r2SCAN+rVV10 run on clean (0001) facet of Co, tricarbonyl(trimethylenemethane)ruthenium adsorbed on a full inhibitor layer of ethanol (bound by EtOH → C2H5O* + ½ H2; 5.4 per nm²), less one molecule per cell,, 1.47 nm² cell (remark: not checked against measurements; the reference layer relaxed to a lower form) finished: molecular ΔE_ads (negative for binding) = -0.52 eV
r2SCAN+rVV10 run on OH-terminated amorphous HfO₂ (6.7 OH nm⁻²), (cyclopentadienyl)tris(dimethylamido)hafnium adsorbed on a full inhibitor layer of butyl(dimethylamino)dimethylsilane (bound by SiMe2(nBu)(NMe2) + H* → SiC6H15* + C2H7N; 2.5 per nm²), less one molecule per cell,, 1.19 nm² cell (remark: not checked against measurements; one patch of a glass that a learned potential made) finished: molecular ΔE_ads (negative for binding) = -0.96 eV
optB88-vdW//r2SCAN+rVV10 run on bare Ru(0001), bis(ethylcyclopentadienyl)ruthenium adsorbed on a full inhibitor layer of HCOOH (bound by HCOOH → CHO2* + ½ H2; 7.6 per nm²), 1.57 nm² cell (remark: not checked against measurements) finished: molecular ΔE_ads (negative for binding) = -1.05 eV
optB88-vdW//r2SCAN+rVV10 run on bare W(110), MoCl5 adsorbed on a full inhibitor layer of 1,3-diisopropylimidazol-2-ylidene (bound by IiPr → C9H15N2* + ½ H2; 1.3 per nm²), 1.48 nm² cell (remark: not checked against measurements; the inhibitors move aside, over an unknown barrier) finished: molecular ΔE_ads (negative for binding) = -5.67 eV